formula; space group; system; functional; remark; result
CaPdBN; P4/nmm; (110)-plane biaxial strain: +3%, cell clamped out of plane; DFT (PBEsol); doubtful; E_strain 22.80 meV/atom
Sr2IrO4; P4/mmm; -1% biaxial strain in the (100) plane; MACE-MPA-0 (machine-learned potential); -; "E_strain 1.826 meV/atom; direction-averaged in-plane stress σip (positive for tension) -1.775 GPa"
rutile stannic oxide; P42/mnm; ε = +1.6% along [110], all other strain components zero; DFT (PBEsol); -; "E_strain 3.410 meV/atom; σ_uniaxial (tensile > 0) 5.866 GPa"
Cr8Co; I4/mmm; +4.5% biaxial strain in the (001) plane, other dimensions held; MACE-MPA-0 (machine-learned potential); -; "E_strain 62.17 meV/atom; direction-averaged in-plane stress σip (positive for tension) 17.58 GPa"
YDS; Fd-3m; uniaxial [110] strain of -1%; DFT (PBEsol); -; "E_strain 1.159 meV/atom; σ_uniaxial (tensile > 0) -3.595 GPa"
Rb2KAu3Bi2; R-3m; under +1.5% shear between [0001] and [11-20]; DFT (PBEsol); -; "E_strain 0.179 meV/atom; shearing stress 0.117 GPa"
Pb4SnS3Se2; I4/mmm; ε = +2% along [110], all other strain components zero; r2SCAN meta-GGA; -; "E_strain 4.115 meV/atom; σ_uniaxial (tensile > 0) 2.362 GPa"
Ce2Pt4ZnSn3; P-4m2; under biaxial strain of -2.25% in the (110) plane; PET-OMat-S (machine-learned potential); -; "E_strain 0.410 meV/atom; direction-averaged in-plane stress σip (positive for tension) -0.212 GPa"
Mn2CoAl3; P4/mmm; under biaxial strain of -1.5% in the (001) plane; DFT (PBEsol); -; "E_strain 4.038 meV/atom; direction-averaged in-plane stress σip (positive for tension) -3.510 GPa"
ReO3-type tungstic oxide; -; under +3% shear between [110] and [001]; DFT-LDA; -; "E_strain 2.626 meV/atom; shearing stress 2.063 GPa"
MgPd4O8; R-3m; under +3.6% shear between [11-20] and [1-100]; HSE06 hybrid DFT; -; "E_strain -83.87 meV/atom; shearing stress -2.660 GPa"
cubic titanium monocarbide; -; uniaxial [110] strain of +0.5%; GFN1-xTB (tight binding); -; "E_strain 0.291 meV/atom; σ_uniaxial (tensile > 0) 1.764 GPa"
Ti5Al; Cmmm; under biaxial strain of -1.6% in the (001) plane; DFT (PBEsol); -; "E_strain 4.015 meV/atom; direction-averaged in-plane stress σip (positive for tension) -2.423 GPa"
KLiCrO4; I-4; under biaxial strain of -1% in the (001) plane; DFT (PBEsol); -; "E_strain 0.449 meV/atom; direction-averaged in-plane stress σip (positive for tension) -0.308 GPa"
Fe5Co2Ni; R3m; +3.6% biaxial strain in the (0001) plane, other dimensions held; PET-OMat-S (machine-learned potential); -; "E_strain 36.57 meV/atom; direction-averaged in-plane stress σip (positive for tension) 13.29 GPa"
CdTl4P4Se; R3m; +3.6% uniaxial strain along [1-100], other dimensions held; DFT (PBEsol); -; "E_strain 9.316 meV/atom; σ_uniaxial (tensile > 0) 3.004 GPa"
Zr5Sb4; P63/mcm; under biaxial strain of -2% in the (11-20) plane; r2SCAN meta-GGA; doubtful; E_strain 11.18 meV/atom
MgCd3S2Se2; R3m; under biaxial strain of +2% in the (0001) plane; r2SCAN meta-GGA; -; "E_strain 6.448 meV/atom; direction-averaged in-plane stress σip (positive for tension) 2.551 GPa"
TaNi6Cd; P4/mmm; under biaxial strain of -2% in the (001) plane; SevenNet-l3i5 (machine-learned potential); -; "E_strain 7.923 meV/atom; direction-averaged in-plane stress σip (positive for tension) -5.246 GPa"
tetragonal CaTiO3; I4/mcm; +1.6% uniaxial strain along [100]; DFT (PBEsol); -; "E_strain 1.959 meV/atom; σ_uniaxial (tensile > 0) 3.783 GPa"
dicobalt germanide; Pnma; uniaxial [010] strain of -0.8%; PET-OMat-S (machine-learned potential); -; "E_strain 0.519 meV/atom; σ_uniaxial (tensile > 0) -1.813 GPa"
Hf2TiRu; P4/mmm; -1.5% biaxial strain in the (001) plane; r2SCAN meta-GGA; doubtful; E_strain 7.410 meV/atom
Ru5Rh; C2/m; (001)-plane biaxial strain: +2.4%, cell clamped out of plane; SevenNet-0 (machine-learned potential); -; "E_strain 25.73 meV/atom; direction-averaged in-plane stress σip (positive for tension) 11.74 GPa"
body-centered tetragonal niobium dioxide; I41/a; under biaxial strain of -1% in the (001) plane; r2SCAN meta-GGA; -; "E_strain 2.640 meV/atom; direction-averaged in-plane stress σip (positive for tension) -3.608 GPa"